Calculated properties

Task: estimate the r²SCAN result for the (110) surface of TeSeO4 (Ima2) (remark: may be polar).
Answer: surface energy γ 0.69 J/m2

Task: estimate the r²SCAN result for Zn7Be7Se10S4 (Cc).
Answer: net magnetic moment μ 0.00 μB/atom

Q: What does r2SCAN+rVV10 give for monoclinic O4SiSn (No. 4)?
A: The cell volume per atom is 12.1 Å³/atom.

Q: What does HSE06 give for monoclinic FLiMnMoO4 (No. 15)?
A: The theoretical Eg is 3.28 eV.

Q: What does r²SCAN give for Mn22CoB6 (Fm-3m)?
A: The theoretical Eg is 0.00 eV.

Q: What does PBEsol give for cubic GaMn4V3 (No. 229)?
A: The crystallographic density Dx is 7.92 g/cm^3, the energy above the convex hull of competing phases is 28 meV/atom and the DOS at EF is 0.65 per eV per atom.

Q: What does r2SCAN+U give for monoclinic FeNa2O6Ru (No. 14)?
A: The crystallographic density Dx is 4.63 g/cm^3, the energy above the convex hull of competing phases is 101 meV/atom and the DOS at EF is 0.27 per eV per atom.

Task: estimate the PBEsol+DMFT at 600 K with a fixed double counting, paramagnetic result for orthorhombic FeSiTi (No. 62) (double counting: fixed, bands: pbesol, kelvin: 600).
Answer: DMFT spectral gap in the paramagnetic state 0.0 eV, correlation-induced mass enhancement calculated with DMFT 2.30, linear specific-heat coefficient γ (DMFT, per f.u.) 28.1 mJ/(mol K²), largest long-lived local moment along one axis in paramagnetic DMFT 1.10 μB and largest instantaneous local magnetic moment along one axis from DMFT 1.97 μB